DFT results

PBE+D3(BJ) predicts that BeBrCl (Pban) (2/2 SL) has a mean interatomic distance between chlorine and its 2 nearest neighbouring atoms of 2.028 Å.

r2SCAN+D3(BJ) gives Be4IBr6Cl (Pm) (2/2 SL) a mean interatomic distance between chlorine and its 2 nearest neighbouring atoms of 2.031 Å and a mean interatomic distance between iodine and its 2 nearest neighbouring atoms of 2.410 Å.